DFT results

magnesium metagermanate ilmenite, (11-20) face, 5.0 Å film by DFT (LDA) (remark: doubtful: it includes the strain energy of another functional's geometry) => γ_surf 1.6 J/m²
trigonal SrZn2AsSb in P3m1, (11-20) face, 8.7 Å film by DFT-r2SCAN (remark: doubtful: it includes the strain energy of another functional's geometry) => γ_surf 0.5 J/m²
L12 Fe3Pt, (111) face, 4.2 Å film by DFT-PBE (remark: doubtful: it includes the strain energy of another functional's geometry) => γ_surf 2.1 J/m²
TaAsP in C2/m, (100) surface, 4.0 Å film by DFT-PBE (remark: doubtful: it includes the strain energy of another functional's geometry) => γ_surf 1.0 J/m²
beta-NiMn, (110) face, 10.3 Å film by DFT-PBEsol (remark: doubtful: it includes the strain energy of another functional's geometry) => γ_surf 2.0 J/m²
tetragonal NbSiAs in P4/nmm, (100) face, 10.5 Å film by PET-MAD-S 1.6 (machine-learned potential) => γ_surf 2.0 J/m²
TiPdGe in P-62m, (10-10) surface, 3.8 Å film by SevenNet-0 (machine-learned potential) => γ_surf 1.4 J/m²
SrAuSi3 in I4mm, (100) surface, 4.5 Å film by DFT-r2SCAN (remark: doubtful: it includes the strain energy of another functional's geometry) => γ_surf 0.8 J/m²
monoclinic CoNiGeSi in P21/m, (010) face, 9.7 Å film by DFT-PBEsol => γ_surf 2.0 J/m²
Mg3Zn2CdTe6 in P31m, (10-10) surface, 20.1 Å film by MACE-MPA-0 (machine-learned potential) => γ_surf 0.2 J/m²
zinc-blende GaP in F-43m, (110) surface, 5.8 Å film by DFT (LDA) => γ_surf 1.0 J/m² [experiment: surface energy 1.9 J/m² (zinc-blende, (110) face)]
trigonal HgCd2S2Se in P3m1, (11-20) face, 8.5 Å film by MACE-MPA-0 (machine-learned potential) => γ_surf 0.2 J/m²